Compound  Case  Theory  Remark  Result
one monolayer of Pb2SeTe in the SnS structure type, oriented with Pb,Se above and Pb,Te below  lowest form kept from a search in a 2×2 cell, on the polar form's lattice, space group Cmm2  r²SCAN+rVV10  not checked against measurements; only roughly relaxed, and may have returned to the polar or another known form  energy relative to the polar form 5.00 meV per 4-atom cell; magnitude of the electrostatic potential step across it 0.13 V; thickness between its outer atomic planes 3.06 Å
monolayer GeSe (SnS type)  at -2% strain along the armchair axis with the other axis held, in a form that is relaxed from a start with the two planes slid opposite ways, and the metals close together between the chalcogens, on the polar form's lattice  r2SCAN  not checked against measurements; the gap closes away from the polar form, so it's sensitive to the k-mesh  energy relative to the polar form -55.94 meV per 4-atom cell
an SnS-type monolayer of SiSe  lowest form kept from a search in a 2×2 cell, on the polar form's lattice, space group P1  r²SCAN+rVV10  not checked against measurements; the gap closes away from the polar form, so it's sensitive to the k-mesh; the gap closes, so it's sensitive to the k-mesh; only roughly relaxed, and may have returned to the polar or another known form  energy relative to the polar form -729.00 meV per 4-atom cell